Simulation summary

1. LuScTe2 (space group P-3m1): r2SCAN meta-GGA mean density of states in a window of roughly ±0.4 eV centred on EF 0.549 states/eV per atom
2. B₄RuU (space group No. 65), +3% strain along [001], no Poisson relaxation: HSEsol mean density of states in a window of roughly ±0.4 eV centred on EF 0.333 states/eV per atom
3. Co5Al4Ge (space group P4/mmm), spins ferromagnetic: DFT (PBEsol) mean density of states in a window of roughly ±0.4 eV centred on EF 0.537 states/eV per atom, spin polarization P close to the Fermi level 11.02 %, max. atomic spin moment ms 0.539 μB
4. FNa₂S₂V (space group No. 12), +3.38% [010]/[100] shear strain: DFT (PBEsol) mean density of states in a window of roughly ±0.4 eV centred on EF 0.435 states/eV per atom, E_strained − E_unstrained 2.098 meV/atom, τ_shear 1.272 GPa
5. MnPb4 (space group Fmmm): DFT (PBEsol) (remark: not the ground state; doubtful: the average over energy may be far from the value at the Fermi level itself, and can even change the other way) mean density of states in a window of roughly ±0.4 eV centred on EF 0.654 states/eV per atom
6. La6HfNbBi10 (space group P-31m): TM mean density of states in a window of roughly ±0.4 eV centred on EF 0.510 states/eV per atom
7. Nb2PtAl3 (space group P63/mmc): DFT (PBEsol) mean density of states in a window of roughly ±0.4 eV centred on EF 0.425 states/eV per atom
8. AgPt₂ (space group No. 65): MN12-L mean density of states in a window of roughly ±0.4 eV centred on EF 0.875 states/eV per atom